* ordered Mg0.5Zn0.5GeTe2 (P3m1): r²SCAN+rVV10 magnetization M 0.00 Bohr magnetons per atom